## orthorhombic Ca2Pd2Ag (Immm, #71), r2SCAN-relaxed structure, a < b < c
LAK results
(ρ₀λ)_a, constant mean free path: 15.8 ×10⁻¹⁶ Ω m²
product of bulk resistivity and electron mean free path for current along b, with constant mean free path: 15.8 ×10⁻¹⁶ Ω m²
(ρ₀λ)_c, constant mean free path: 20.9 ×10⁻¹⁶ Ω m²
ρλ product (constant mean free path, from the direction-averaged conductivity): 17.2 ×10⁻¹⁶ Ω m²

## L12 Cu3Au (Pm-3m, #221), DFT-r2SCAN optimised crystal structure
r2SCAN meta-GGA results
ρ₀λ figure of merit in the constant-mean-free-path approximation: 9.21 ×10⁻¹⁶ Ω m²

## hexagonal Mg3Ir (P6_3/mmc, #194), DFT-r2SCAN optimised crystal structure
LAK results
(ρ₀λ)_a, constant mean free path: 16.6 ×10⁻¹⁶ Ω m²
(ρ₀λ)_c, constant mean free path: 13.4 ×10⁻¹⁶ Ω m²
ρλ product (constant mean free path, from the direction-averaged conductivity): 15.4 ×10⁻¹⁶ Ω m²

## CaCuIn2 (Cmcm), r2SCAN structure, axes a < c < b
LAK results
(ρ₀λ)_a, constant mean free path: 16.1 ×10⁻¹⁶ Ω m²
product of bulk resistivity and electron mean free path for current along b, with constant mean free path: 21.4 ×10⁻¹⁶ Ω m²
(ρ₀λ)_c, constant mean free path: 22.6 ×10⁻¹⁶ Ω m²
ρλ product (constant mean free path, from the direction-averaged conductivity): 19.6 ×10⁻¹⁶ Ω m²

## L12 LuGa3
TASK results
remark: not checked against measurements
ρ₀λ figure of merit in the constant-mean-free-path approximation: 9.04 ×10⁻¹⁶ Ω m²

## orthorhombic SrHg2 (Imma, #74), r2SCAN-relaxed structure, a < b < c
HSE06 hybrid DFT results
(ρ₀λ)_a, constant mean free path: 18.5 ×10⁻¹⁶ Ω m²
product of bulk resistivity and electron mean free path for current along b, with constant mean free path: 17.2 ×10⁻¹⁶ Ω m²
(ρ₀λ)_c, constant mean free path: 19.1 ×10⁻¹⁶ Ω m²
ρλ product (constant mean free path, from the direction-averaged conductivity): 18.2 ×10⁻¹⁶ Ω m²

## D022-TiGa3
TASK results
remark: not checked against measurements
(ρ₀λ)_a, constant mean free path: 14.0 ×10⁻¹⁶ Ω m²
(ρ₀λ)_c, constant mean free path: 14.9 ×10⁻¹⁶ Ω m²
ρλ averaged over directions at constant λ: 14.3 ×10⁻¹⁶ Ω m²

## Cu2ScAl (Fm-3m), r2SCAN structure
DFT (PBEsol) results
ρ₀λ figure of merit in the constant-mean-free-path approximation: 12.2 ×10⁻¹⁶ Ω m²

## orthorhombic CaIrIn4 (Pmma, #51), r2SCAN-relaxed structure, b < c < a
r2SCAN meta-GGA results
(ρ₀λ)_a, constant mean free path: 39.0 ×10⁻¹⁶ Ω m²
product of bulk resistivity and electron mean free path for current along b, with constant mean free path: 20.9 ×10⁻¹⁶ Ω m²
(ρ₀λ)_c, constant mean free path: 38.1 ×10⁻¹⁶ Ω m²
ρλ product (constant mean free path, from the direction-averaged conductivity): 30.0 ×10⁻¹⁶ Ω m²

## IrTe2 (C2), r2SCAN structure, axes b < a < c
DFT (PBEsol) results
remark: without dispersion, so weakly bound layers or chains may lie too far apart
ρλ product (constant mean free path, from the direction-averaged conductivity): 34.8 ×10⁻¹⁶ Ω m²

## tetragonal YPd2Si2 (I4/mmm, #139)
DFT (PBEsol) results
remark: not checked against measurements
(ρ₀λ)_a, constant mean free path: 14.3 ×10⁻¹⁶ Ω m²
(ρ₀λ)_c, constant mean free path: 7.44 ×10⁻¹⁶ Ω m²
ρλ averaged over directions at constant λ: 11.0 ×10⁻¹⁶ Ω m²

## Ga (Cmcm)
RPBE results
remark: not checked against measurements; the phonons aren't converged; the lattice has imaginary phonons at 295 K in one or more functionals
(ρ₀λ)_a, constant mean free path: 7.81 ×10⁻¹⁶ Ω m²
product of bulk resistivity and electron mean free path for current along b, with constant mean free path: 7.69 ×10⁻¹⁶ Ω m²
(ρ₀λ)_c, constant mean free path: 6.06 ×10⁻¹⁶ Ω m²
ρλ averaged over directions at constant λ: 7.09 ×10⁻¹⁶ Ω m²

## trigonal Ti3O (P312, #149), DFT-r2SCAN optimised crystal structure
DFT (PBEsol) results
(ρ₀λ)_a, constant mean free path: 47.3 ×10⁻¹⁶ Ω m²
(ρ₀λ)_c, constant mean free path: 23.8 ×10⁻¹⁶ Ω m²
ρλ product (constant mean free path, from the direction-averaged conductivity): 35.6 ×10⁻¹⁶ Ω m²

## YRu2Ge2 (I4/mmm), r2SCAN structure
r2SCAN meta-GGA results
(ρ₀λ)_a, constant mean free path: 19.2 ×10⁻¹⁶ Ω m²
(ρ₀λ)_c, constant mean free path: 10.8 ×10⁻¹⁶ Ω m²
ρλ product (constant mean free path, from the direction-averaged conductivity): 15.2 ×10⁻¹⁶ Ω m²

## Ta (Im-3m), r2SCAN structure
r2SCAN meta-GGA results
ρ₀λ figure of merit in the constant-mean-free-path approximation: 4.33 ×10⁻¹⁶ Ω m²

## hexagonal Ru2B3 (P6_3/mmc, #194)
r2SCAN meta-GGA results
remark: not checked against measurements
(ρ₀λ)_a, constant mean free path: 13.1 ×10⁻¹⁶ Ω m²
(ρ₀λ)_c, constant mean free path: 19.5 ×10⁻¹⁶ Ω m²
ρλ averaged over directions at constant λ: 14.8 ×10⁻¹⁶ Ω m²